Simulation summary

We ran r2SCAN meta-GGA on neutral interstitial N (N_i) in Ti5SiN8 (I-4, no. 82) (28 atoms/cell) and found that its maximum host-atom displacement is 0.849 Å. We ran PET-OMAD-S (machine-learned potential) on a neutral Pt-on-Ag antisite in PtAgCu3 (R3m) (35-atom cell, from the pure elements) and found that its ΔEf is -0.19 eV. We ran DFT (PBEsol) on a neutral interstitial H atom (H_i) in Sb4Te5Se (P1, no. 1) (30 atoms/cell) and found that its maximum host-atom displacement is 0.253 Å. We ran DFT (PBEsol) on a neutral Se-on-S antisite (site 3 of 4) in Sn4S5TeSe2 (Cm) (24-atom cell) and found that its electronic DOS in a window of about ±0.4 eV centered on the Fermi energy is 0.193 states/eV per atom.